Simulation summary

## N vacancy close to the interface between SiO2 and the underlying Si3N4, 1.8 Å into the a-Si3N4 from interface 1
TASK results
remark: one site in one model; the defect moves or rebonds away from this site; the same calculation in HSE06 missed its lab check
ε(+1/-1) − E_VBM, a-Si3N4: 1.89 eV

## a Ga vacancy near the interface of Si3N4 on the polar faces of Al0.25Ga0.75N, 0.7 Å into the Al0.25Ga0.75N from interface 1, the metal face, (0001), of Al0.25Ga0.75N against Si3N4, at a site bonded to 4 N
hybrid DFT (HSE06) results
remark: one site in one model; a metastable level; includes a wider rearrangement of the stack; this method missed its lab check
ε(+1/0) − E_VBM, a-Si3N4: 1.98 eV
EC − Et (+1/0, a-Si3N4): 2.47 eV